## GeV4O8 (F-43m), element: Li
the filling of voids (a learned potential's choice of filling) results
lithium atoms accommodated per host formula unit: 1